the reaction HfH(NH2)(Cp)* → HfH(NH2)* + (Cp)* on Hf/N-terminated HfN(100) by rev-vdW-DF2 (remark: a much lower path may exist; DFT didn't follow the whole path) => Hf–C distance in the transition state, breaking bond 3.73 Å, magnitude of the imaginary frequency at the transition state in the rigid-slab approximation 93 cm-1, net Bader charge of the adsorbate at the transition state -0.96 e, zero-point vibrational energy correction to the forward reaction barrier -0.07 eV
reaction HfCp2Cl* → HfCpCl* + (Cp)* on Si-terminated HfSi(210) (axes b < c < a) by rev-vdW-DF2 => Hf–C distance in the transition state, breaking bond 2.85 Å, magnitude of the imaginary frequency at the transition state in the rigid-slab approximation 74 cm-1, net Bader charge of the adsorbate at the transition state -0.23 e, zero-point vibrational energy correction to the forward reaction barrier -0.01 eV